| crystal | space group | system | method | remark | result |
|---|---|---|---|---|---|
| amorphous SiO2 with an orthorhombic Hf0.5Zr0.5O2(100) overlayer | - | Zr atom (bonded to 6 O at 1.97 to 2.23 Å; 2.4 Å from the defect's centre; 3.8 Å into the orthorhombic Hf0.5Zr0.5O2 from the interface) at an O vacancy (charge +2; 5.9 Å into the orthorhombic Hf0.5Zr0.5O2 from the interface) in a stack | r2SCAN ΔSCF on HSE06 geometries | atoms' shifts narrowly missed their lab check; one small model of the interface; the alloy is an ordered stand-in | ΔBE Zr 3d vs. the mean reference line in pristine orthorhombic Hf0.5Zr0.5O2 0.27 eV |
| m-hafnium dioxide | - | lutetium dopant on a hafnium site, charge state 0, total spin 1/2, approximate point group C1 | r2SCAN on HSE06 geometries | a lower, rearranged state exists | total hafnium spin population -0.04 electrons; total lutetium spin population 0.01 electrons; total oxygen spin population 1.03 electrons |
| orthorhombic hafnium disilicide (HfSi2) | Cmcm | free-standing [100] NW (diameter 0.47 nm), 4 atoms per unit cell, composition HfSi3 | RPBE on rescaled r2SCAN geometries | not checked against measurements | excess energy with respect to bulk at 0 K with diamond-cubic silicon as the reference for surplus atoms 1.612 eV atom⁻¹; excess energy normalized by nominal surface area (T = 0 K, extra atoms referred to diamond-phase Si) 1.86 J m⁻² |
| α-cristobalite SiO2(101) with 4.9 single silanols per nm² | - | Al atom (bonded to 3 C, and to O of the surface) of intact adsorbed Al(iPr)3, coverage 0.61 per nm² | PBEsol ΔSCF on r2SCAN+rVV10 geometries | its lab check passed, but had no case like this; its calibration, in a metal, may not carry over | Al 2p3/2 BE (vs. E_vac of the adsorbate-free surface, one-point calibration to experiment) 77.28 eV |
| HCHO(ads) → CH2(ads) + O(ads) on Ru(0001) with 1.3 nm⁻² of preadsorbed 2,3-dimethylbutadiene | - | 1.59 nm² cell, dmbd: 2,3-dimethylbutadiene | RPBE//rev-vdW-DF2 | any barrier to entering the layer is left out | ETS − E(gas-phase reactant) 0.31 eV |
| sapphire (aluminium oxide) | - | tantalum in an interstitial position, charge 0, spin 1/2, about C1 symmetry, nucleus: O with 3 Al at 1.83 to 1.93 Å and 1 Ta at 2.16 Å, 2.16 Å from the atom with the most spin | DD-PBE0 on HSE06 geometries | - | ¹⁷O A_iso -1.51 MHz; axial component of the ¹⁷O hyperfine tensor, (A∥ − A_iso)/2 -4.60 MHz; oxygen-17 quadrupole coupling constant (QCC) -1.83 MHz; spin density integrated over the atom's Voronoi cell 0.050 electrons |
| P-doped ZnO (P63mc, 6.25% of Zn sites substituted, 2.6×10²¹ cm⁻³) | - | periodic array of neutral dopants, at the undoped r2SCAN lattice, site symmetry m | r²SCAN | not checked against measurements | average bond length around P 2.038 angstrom; min. NN distance of P 1.604 angstrom; longest bond length around P 3.285 angstrom; deviation of the phosphorus position from the ideal site 0.19 angstrom; ⟨dNN⟩ of the replaced atom in the pure host 1.973 angstrom; mean normal strain (εxx + εyy + εzz)/3 on freeing the cell -0.028 % |
| interstitial O in amorphous In-Zn oxide (In:Zn = 5:1) | - | at a site where it rests at charge 0 as a peroxide ion, with O bonded to Zn at 2.02 Å, Zn at 2.04 Å, In at 2.26 Å, and O bonded to In at 2.14 Å, In at 2.15 Å, Fermi level at the conduction band minimum, against ½O2 | HISS | a learned potential made the glass; not checked against measurements, and a related check on crystals missed; a single hole may be bound too weakly; one site in one model; includes a lasting rearrangement of the glass | energy required to form the defect in charge state -1 -0.50 eV |
| a single Co adatom on Cu(111) with Mo in a quarter of its top layer | - | - | transition-state theory on PBEsol | not checked against measurements; a lower route may have been missed; functionals disagree on its spin; the added element's arrangement is assumed | rate constant k_hop(25 °C) per path, easiest direction 91000 s⁻¹; rate constant k_hop(100 °C) per path, easiest direction 2.9e+06 s⁻¹; rate constant k_hop(250 °C) per path, easiest direction 1.5e+08 s⁻¹; rate constant k_hop(400 °C) per path, easiest direction 1.3e+09 s⁻¹ |
| Si(100)-(2×1)-H phase with all dimers doubly occupied as H–Si–Si–H | - | band of the bend of CH bonded to two C and Ru (the 5th highest in wavenumber of 5 such; one mode per cell) at the reacting site after the step Si-H* + Ru(EtCp)(dmpd) → Si-Ru(EtCp)* + Hdmpd (dmpd = 2,4-dimethylpentadienyl), slab model with a cell area of 1.2 nm² | r2SCAN+rVV10 | not checked against measurements; the product may have lower forms | surface-normal component of the infrared intensity per cell 7.5 km/mol |
| gas-phase insertion SiH(N(CH3)2)3 + GeH2 → CH3N(CH3)Si(GeH3)(N(CH3)2)N(CH3)CH3 | - | - | transition-state theory with Eckart tunneling on PW6B95-D3(BJ)//ωB97X-D3(BJ) | the same calculation in ωB97M-V missed its lab check on rates; overstated, as the saddle lies below the reactants; may be far slower at low pressure | log₁₀ of the second-order rate constant (cm³ molecule⁻¹ s⁻¹) in the infinite-pressure limit at 100 °C -9.6; log₁₀ of the second-order rate constant (cm³ molecule⁻¹ s⁻¹) in the infinite-pressure limit at 200 °C -10.1; log₁₀ of the second-order rate constant (cm³ molecule⁻¹ s⁻¹) in the infinite-pressure limit at 300 °C -10.8; log₁₀ of the second-order rate constant (cm³ molecule⁻¹ s⁻¹) in the infinite-pressure limit at 400 °C -11.3 |
| prereactive complex of the gas-phase abstraction Hf(N(CH3)2)4 + OH → Hf(CH3NCH2)(N(CH3)2)3 + H2O | - | S = 1/2 | ωB97X-D3(BJ) | - | S − S(separated reactants) at 298 K and 1 bar -140.6 J/(mol K); internuclear distance R(Hf–O) of the additional bond between the two reactant fragments 2.00 angstrom; bond order (Mayer) of the additional Hf···O bonding interaction between the reactants 1.05; Σq_Hirshfeld (atoms of reactant 1) 0.26 e; net unpaired spin population on the atoms from the first reactant 1.00 |
| HZO (HfZrO4) | Pc | rhodium dopant on a hafnium site, total magnetization (μB): 1 for q = -4, 0 for q = -5, metastable minimum for q = -5 | HISS | it has rearranged away from the named sites; one charge is never the lowest (negative U) | configuration-coordinate difference ΔQ between the q = -4 and q = -5 equilibrium geometries 3.60 amu^½ Å; maximum atomic displacement between charge states -4 and -5 0.25 angstrom |
| wurtzite GaN | P63mc | Li on Ga's site, neutral, 2 unpaired electrons, 1e20 defects/cm³ | HSE06 (partly with r2SCAN force constants) + T-matrix and Boltzmann transport | the same calculation in r2SCAN missed its lab check; leaves out scattering by the defect's spin or reorientation; the change in the bonds probably reaches beyond the atoms calculated; from a small supercell, whose images affect the defect strongly; rough, as its distortion may be an artifact of one k-point | mean phonon-defect scattering rate τ⁻¹ at 1 THz from the force-constant perturbation VK alone 0.39 ns⁻¹; mean phonon-defect scattering rate τ⁻¹ at 1.5 THz from the force-constant perturbation VK alone 2.1 ns⁻¹; mean phonon-defect scattering rate τ⁻¹ at 2 THz from the force-constant perturbation VK alone 11 ns⁻¹; mean phonon-defect scattering rate τ⁻¹ at 3 THz from the force-constant perturbation VK alone 93 ns⁻¹; mean phonon-defect scattering rate τ⁻¹ at 4 THz from the force-constant perturbation VK alone 110 ns⁻¹; mean phonon-defect scattering rate τ⁻¹ at 6 THz from the force-constant perturbation VK alone 81 ns⁻¹ |
| gaseous ZnH(SMe) | - | name: hydrido(methanethiolato)zinc | binary-encounter-Bethe (BEB) theory on G0W0 levels//ωB97X-D3(BJ) | not checked against measurements | total electron impact ionisation cross-section at 70 eV 10.8 Å²; total electron impact ionisation cross-section at 100 eV 10.4 Å²; total electron impact ionisation cross-section at 200 eV 8.35 Å²; total electron impact ionisation cross-section at 500 eV 5.15 Å²; total electron impact ionisation cross-section at 1000 eV 3.23 Å² |
| 2H-aluminum nitride | - | nitrogen vacancy next to a scandium dopant on an aluminum site, charge +1, atom: Sc with 4 N at 2.02 to 2.88 Å, part of the defect | HSE06 ΔSCF on r2SCAN geometries | such values missed their lab check, which had only other elements | Sc 2p core-level binding energy shift relative to substitutional Sc on the Al site in charge state 0 0.77 eV |